DFT results

Task: estimate the SevenNet-l3i5+D3(BJ) (machine-learned potential) result for a sheet of gallium telluride (GaTe) (+1.5% biaxial strain in its plane).
Answer: total energy per atom referenced to zero strain 3.307 meV per atom and average in-plane stress (tensile positive) 0.957 N/m

Q: What does r2SCAN meta-GGA give for a sheet of WMoS4 (-1.5% uniaxial strain in its plane, at right angles to a shortest lattice vector)?
A: The total energy per atom referenced to zero strain is 2.953 meV per atom and the uniaxial membrane stress (negative in compression) is -2.180 N/m.

Q: What does PBE+D3(BJ) give for tetragonal barium tetrafluorostannate (+3% uniaxial strain along [110])?
A: The total energy per atom referenced to zero strain is 1.793 meV per atom and the uniaxial stress (+ tensile, − compressive) is 1.113 GPa.

Q: What does DFT (PBEsol) give for Ga2PAs in Pmn21 (+2% biaxial strain in the (001) plane, other dimensions held)?
A: The total energy per atom referenced to zero strain is 8.488 meV per atom and the mean biaxial stress (tension positive) is 3.218 GPa.

Task: estimate the DFT (PBEsol) result for Al2CTe in R3m, rhombohedral (-1% uniaxial strain along [1-100]).
Answer: total energy per atom referenced to zero strain 0.562 meV per atom and uniaxial stress (+ tensile, − compressive) -1.131 GPa

Q: What does DFT-LDA give for TaWMo2Se8 in Cm (+2.25% uniaxial strain along [010], other dimensions held)?
A: The total energy per atom referenced to zero strain is 5.677 meV per atom and the uniaxial stress (+ tensile, − compressive) is 3.918 GPa.

Task: estimate the DFT-LDA result for Ge3Si in P-6m2 (+2% uniaxial strain along [0001]).
Answer: total energy per atom referenced to zero strain 4.542 meV per atom and uniaxial stress (+ tensile, − compressive) 3.401 GPa

Task: estimate the PET-MAD-S 1.6+D3(BJ) (machine-learned potential) result for a sheet of W2MoS4Se2 (+2% biaxial strain in its plane).
Answer: total energy per atom referenced to zero strain 12.69 meV per atom and average in-plane stress (tensile positive) 3.264 N/m

Task: estimate the Stillinger-Weber (force field) result for a sheet of WSSe (-0.8% biaxial strain in its plane).
Answer: total energy per atom referenced to zero strain 1.814 meV per atom and average in-plane stress (tensile positive) -1.248 N/m

Q: What does SevenNet-0 (machine-learned potential) give for wurtzite cadmium telluride in P63mc, hexagonal (-1% biaxial strain in the (0001) plane)?
A: The total energy per atom referenced to zero strain is 1.287 meV per atom and the mean biaxial stress (tension positive) is -0.565 GPa.

Task: estimate the MACE-MPA-0 (machine-learned potential) result for TiNbAl6 in C2/m, monoclinic (+2% biaxial strain in the (100) plane).
Answer: total energy per atom referenced to zero strain 11.93 meV per atom and mean biaxial stress (tension positive) 5.869 GPa

Task: estimate the SevenNet-0 (machine-learned potential) result for CdSnSb2 in P3m1, trigonal (+2% uniaxial strain along [0001]).
Answer: total energy per atom referenced to zero strain 1.418 meV per atom and uniaxial stress (+ tensile, − compressive) 0.644 GPa

Q: What does DFT (PBE) give for potassium bifluoride (KHF2) in I4/mcm, tetragonal (+2.4% biaxial strain in the (110) plane, other dimensions held)?
A: The total energy per atom referenced to zero strain is 3.118 meV per atom and the mean biaxial stress (tension positive) is 1.396 GPa.

Q: What does r²SCAN+rVV10 give for ZrPCl in P3m1, trigonal (-2.4% biaxial strain in the (0001) plane)?
A: The total energy per atom referenced to zero strain is 11.85 meV per atom and the mean biaxial stress (tension positive) is -3.354 GPa.

Q: What does DFT (PBEsol) give for Sr2ZnN2 in I4/mmm (+2% biaxial strain in the (001) plane)?
A: The total energy per atom referenced to zero strain is 5.762 meV per atom and the mean biaxial stress (tension positive) is 2.611 GPa.

Task: estimate the SevenNet-0 (machine-learned potential) result for LaYSc2O6 in Cm, monoclinic (+2% biaxial strain in the (001) plane, other dimensions held).
Answer: total energy per atom referenced to zero strain 7.229 meV per atom and mean biaxial stress (tension positive) 4.050 GPa

Task: estimate the r2SCAN meta-GGA result for In2TeS in Fmmm, orthorhombic (+1.6% biaxial strain in the (001) plane, other dimensions held).
Answer: total energy per atom referenced to zero strain 2.927 meV per atom and mean biaxial stress (tension positive) 0.988 GPa

Q: What does MS2 give for cubic barium titanate (+5.4% shear strain between [001] and [110])?
A: The total energy per atom referenced to zero strain is 14.99 meV per atom and the shear stress τ is 6.995 GPa.

Q: What does DFT-LDA give for a sheet of Si3H (+1% biaxial strain in its plane)?
A: The total energy per atom referenced to zero strain is 1.876 meV per atom and the average in-plane stress (tensile positive) is 2.144 N/m.

Task: estimate the PET-OMat-S (machine-learned potential) result for CdZn5S3Se3 in Cm (+3% biaxial strain in the (100) plane, other dimensions held).
Answer: total energy per atom referenced to zero strain 16.25 meV per atom and mean biaxial stress (tension positive) 3.544 GPa

Task: estimate the non-SCC DFTB (tight binding) result for silica (SiO2) in Pccn, orthorhombic (-0.8% biaxial strain in the (100) plane).
Answer: total energy per atom referenced to zero strain 1.036 meV per atom and mean biaxial stress (tension positive) -1.595 GPa

Task: estimate the DFT (PBEsol) result for PbSnSSe in Pmm2, orthorhombic (+3.6% shear strain between [100] and [010]) (remark: doubtful).
Answer: total energy per atom referenced to zero strain 1.385 meV per atom and shear stress τ 0.522 GPa

Q: What does DFT (PBEsol) give for InAl5N6 in Cm (-1.5% uniaxial strain along [100])?
A: The total energy per atom referenced to zero strain is 2.262 meV per atom and the uniaxial stress (+ tensile, − compressive) is -4.194 GPa.

Q: What does EAM (force field) give for TiTaCo6 in P4/mmm (+1.5% uniaxial strain along [100])?
A: The total energy per atom referenced to zero strain is 0.913 meV per atom and the uniaxial stress (+ tensile, − compressive) is 1.579 GPa.

Q: What does SevenNet-l3i5 (machine-learned potential) give for zirconium titanate (ZrTiO4) in P21/m, monoclinic (-0.75% biaxial strain in the (100) plane)?
A: The total energy per atom referenced to zero strain is 1.141 meV per atom and the mean biaxial stress (tension positive) is -2.171 GPa.

Q: What does DFT-LDA give for Sc2Ge2Te5 in P-3m1, trigonal (-2.4% biaxial strain in the (0001) plane)?
A: The total energy per atom referenced to zero strain is 9.885 meV per atom and the mean biaxial stress (tension positive) is -2.514 GPa.

Task: estimate the MS2 result for a sheet of germanium carbide (GeC) (-0.8% uniaxial strain along a shortest lattice vector).
Answer: total energy per atom referenced to zero strain 1.352 meV per atom and uniaxial membrane stress (negative in compression) -1.210 N/m

Q: What does DFT (PBE) give for lanthanum fluoride (LaF3) in Pnma, orthorhombic (+1% uniaxial strain along [100], other dimensions held)?
A: The total energy per atom referenced to zero strain is 0.718 meV per atom and the uniaxial stress (+ tensile, − compressive) is 1.554 GPa.

Q: What does PET-OMat-S (machine-learned potential) give for In2Al5As5Sb2 in R3m, rhombohedral (+2% biaxial strain in the (0001) plane)?
A: The total energy per atom referenced to zero strain is 7.687 meV per atom and the mean biaxial stress (tension positive) is 2.203 GPa.

Q: What does PET-OMat-S (machine-learned potential) give for NaCl-type lanthanum antimonide (+2% biaxial strain in the (001) plane, other dimensions held)?
A: The total energy per atom referenced to zero strain is 10.81 meV per atom and the mean biaxial stress (tension positive) is 2.347 GPa.

Q: What does rigid-ion Morse (force field) give for GeTiO4 in F-43m, cubic (-4.5% biaxial strain in the (001) plane, other dimensions held)?
A: The total energy per atom referenced to zero strain is 66.20 meV per atom and the mean biaxial stress (tension positive) is -11.75 GPa.

Task: estimate the MACE-MPA-0 (machine-learned potential) result for Ni2Cu3 in R-3m, rhombohedral (+3% uniaxial strain along [0001]).
Answer: total energy per atom referenced to zero strain 7.780 meV per atom and uniaxial stress (+ tensile, − compressive) 7.162 GPa